Simulation summary

| formula | space group | case | theory | remark | result | observed |
|---|---|---|---|---|---|---|
| GST124 | R3m, #160 | Zn atom occupying a Sb lattice site (Zn_Sb) (site 1 of 2), 1 in every 8 substituted | r2SCAN+rVV10 | - | lattice constant a 4.194 Å; lattice constant c 42.23 Å; mean distance from the doped site to its 6 nearest neighbours 2.918 Å; change in volume per atom -2.833 % | - |
| ZrHf2Sc3N6 | C2/m, #12 | Bi atom occupying a Sc lattice site (Bi_Sc) (site 2 of 2), 1 in every 12 substituted | r2SCAN | - | lattice constant a 5.567 Å; lattice constant b 9.639 Å; lattice constant c 5.586 Å; mean distance from the doped site to its 6 nearest neighbours 2.392 Å; change in volume per atom 1.985 % | - |
| Nb3Te5 | P1, #1 | - | r2SCAN | - | lattice constant a 6.552 Å; lattice constant b 8.009 Å; lattice constant c 8.871 Å | - |
| rock-salt cadmium sulfide | Fm-3m, #225 | Cr atom occupying a Cd lattice site (Cr_Cd), 1 in every 27 substituted | r2SCAN | - | lattice constant a 5.442 Å; mean distance from the doped site to its 6 nearest neighbours 2.533 Å; change in volume per atom -0.650 % | - |
| InCuSiTe4 | I-4, #82 | Zn atom occupying an In lattice site (Zn_In), 1 in every 5 substituted | r2SCAN | - | lattice constant a 6.183 Å; lattice constant c 11.38 Å; mean distance from the doped site to its 4 nearest neighbours 2.656 Å; change in volume per atom -1.829 % | - |
| La4PtSeS2 | Imma | - | r2SCAN | - | lattice constant a 8.359 Å; lattice constant b 12.18 Å; lattice constant c 8.530 Å; density 6.839 g/cm³; mean distance to the nearest neighbour 2.964 Å; mean distance from S to its 6 nearest neighbours 3.012 Å | - |
| Pd2PtTe4Se2 | Cm, #8 | Cl atom occupying a Se lattice site (Cl_Se) (next to 3 Pd), 1 in every 6 substituted | r2SCAN | - | lattice constant a 12.71 Å; lattice constant b 3.935 Å; lattice constant c 8.844 Å; mean distance from the doped site to its 3 nearest neighbours 2.641 Å; change in volume per atom 0.629 % | - |
| hcp iron | - | Ag on a lattice site (Ag_Fe), 1 in every 36 substituted | r2SCAN | - | lattice constant a 2.538 Å; lattice constant c 4.405 Å; change in volume per atom 24.57 % | - |
| Ga2PAs | Cm | Si substituting for As (site 2 of 2), 12.5% Si | r2SCAN | - | lattice constant a 14.62 Å; lattice constant b 3.885 Å; lattice constant c 6.807 Å; mean distance from the doped site to its 4 nearest neighbours 2.383 Å; change in volume per atom -0.237 % | - |
| Fe3Ge | Fm-3m, #225 | Sn atom occupying a Ge lattice site (Sn_Ge), 1 in every 8 substituted | r2SCAN | - | lattice constant a 5.792 Å; mean distance from the doped site to its 8 nearest neighbours 2.590 Å; change in volume per atom 2.068 % | - |
| tin(II) bromide | P63/m, #176 | - | r2SCAN+rVV10 | - | lattice constant a 12.35 Å; lattice constant c 4.326 Å | a = 12.282, c = 4.357 Å (hexagonal, single crystal, X-ray diffraction) |
| magnesium orthosilicate | P-3m1, #164 | Cr atom occupying a Si lattice site (Cr_Si), 1 in every 6 substituted | r2SCAN | - | lattice constant a 5.944 Å; lattice constant c 4.812 Å; mean distance from the doped site to its 4 nearest neighbours 1.777 Å; change in volume per atom 0.909 % | - |
| GeSi7 | I-42m, #121 | - | r2SCAN | - | lattice constant a 5.463 Å; lattice constant c 10.94 Å | - |
| Sn3AuCa3Ge2 | P31m, #157 | Na atom occupying a Ca lattice site (Na_Ca), 1 in every 9 substituted | r2SCAN | - | lattice constant a 7.549 Å; lattice constant c 4.450 Å; mean distance from the doped site to its 11 nearest neighbours 3.324 Å; change in volume per atom -0.608 % | - |
| Ga2PdPtZr2 | P-6m2, #187 | - | r2SCAN | - | lattice constant a 4.465 Å; lattice constant c 5.961 Å | - |
| Pd6Fe2V | Fmmm, #69 | - | r2SCAN | doubtful | lattice constant a 3.901 Å; lattice constant b 11.26 Å; lattice constant c 11.72 Å; density 10.34 g/cm³; mean distance to the nearest neighbour 2.631 Å; shortest distance between two atoms 2.626 Å | - |
| zircon (ZrSiO4) | - | Be atom occupying a Si lattice site (Be_Si), with 25% beryllium | r2SCAN | - | lattice constant a 6.612 Å; lattice constant c 5.983 Å; mean distance from the doped site to its 4 nearest neighbours 1.622 Å; change in volume per atom -0.440 % | - |
| In3Ga4P7 | R3m | - | r2SCAN | - | lattice constant a 3.989 Å; lattice constant c 68.77 Å | - |
| kesterite copper zinc germanium sulfide | - | Na atom occupying a Zn lattice site (Na_Zn), 1 in every 4 substituted | r2SCAN | - | lattice constant a 5.307 Å; lattice constant c 10.73 Å; mean distance from the doped site to its 4 nearest neighbours 2.547 Å; change in volume per atom 1.940 % | - |
| barium indate | Ima2, #46 | Ga atom occupying an In lattice site (Ga_In) (6-fold site), 1 in every 8 substituted | r2SCAN | - | lattice constant a 16.98 Å; lattice constant b 6.010 Å; lattice constant c 5.894 Å; mean distance from the doped site to its 6 nearest neighbours 2.137 Å; change in volume per atom -1.907 % | - |
| CsCl-type FeCo | - | Ag atom occupying a Fe lattice site (Ag_Fe), 1 in every 16 substituted | r2SCAN | - | lattice constant a 2.848 Å; mean distance from the doped site to its 8 nearest neighbours 2.560 Å; change in volume per atom 1.008 % | - |
| Zn3AgBa2Sb4 | C222, #21 | Al atom occupying a Zn lattice site (Al_Zn) (4-fold site), 1 in every 9 substituted | PBEsol | - | lattice constant a 7.044 Å; lattice constant b 7.109 Å; lattice constant c 10.31 Å; mean distance from the doped site to its 4 nearest neighbours 2.845 Å; change in volume per atom 0.705 % | - |
| Pd4Ni3La2 | Fmmm, #69 | - | r2SCAN | - | lattice constant a 5.078 Å; lattice constant b 9.032 Å; lattice constant c 13.37 Å; density 9.526 g/cm³; mean distance to the nearest neighbour 2.683 Å; mean distance from Pd to its 11 nearest neighbours 2.881 Å | - |
| PbSnSSe | R3m | - | PBEsol | - | lattice constant a 4.188 Å; lattice constant c 41.06 Å | - |